Calculated properties

thermal ALD of Mo2N on Mo/N-terminated β-Mo2N(001) from MoH2Cp2, then (CH3)3CNH2 (doses: 10 Pa for 2 s then 100 Pa for 10 s, with 5 s purges) was studied in a mean-field microkinetic model on rev-vdW-DF2 (worse than guessing on published processes) (remark: this model missed its lab check; the model lacks some of a nitride's states, so a lack of growth may be false; the precursor already loosens a ligand as it lands; the model has no sink for the precursor's carbon, so any that stays limits growth; no growth of Mo2N, with solid C favoured; that may be false, as this functional puts deposition too far uphill), where its net Mo growth per cycle (100 °C) equals 0.00 atoms/nm², its net N growth per cycle (100 °C) equals 0.00 atoms/nm², its net Mo growth per cycle (200 °C) equals 0.00 atoms/nm², its net N growth per cycle (200 °C) equals 0.00 atoms/nm², its net Mo growth per cycle (300 °C) equals 0.00 atoms/nm² and its net N growth per cycle (300 °C) equals 0.00 atoms/nm².

thermal ALD of MoSi2 on Si-terminated hexagonal MoSi2(10-11) from Mo(N(CH3)2)4, then Si2H6 (doses: 10 Pa for 2 s then 100 Pa for 10 s, with 5 s purges) was studied in a mean-field microkinetic model on optB88-vdW//rev-vdW-DF2 (worse than guessing on published processes) (remark: this model missed its lab check; growth from the precursor alone may be false; the model has no sink for the precursor's carbon, so any that stays limits growth; saturation is unsure, as dense layers rebuild the surface; unlimited, CVD-like growth from an endless supply of gas, with solid C favoured; the amount may depend on the film's assumed reach; the precursor alone deposits more if its residues can form a compound), where its net Mo growth per cycle (400 °C) equals 3200 atoms/nm² and its net Si growth per cycle (400 °C) equals 6400 atoms/nm².

MoOCl4/SiH3Cl thermal ALD of Mo5Si3 (MoOCl4 dosed first) on Si-terminated Mo5Si3(110) (doses: 10 Pa for 2 s then 100 Pa for 10 s, with 5 s purges) was studied in a mean-field microkinetic model on r2SCAN+rVV10//rev-vdW-DF2 (worse than guessing on published processes) (remark: this model missed its lab check; saturation is unsure, as dense layers rebuild the surface; no growth of Mo5Si3, with solid SiO2 favoured; that may be false, as this functional puts deposition too far uphill), where its net Mo growth per cycle (400 °C) equals 0.00 atoms/nm² and its net Si growth per cycle (400 °C) equals 0.00 atoms/nm².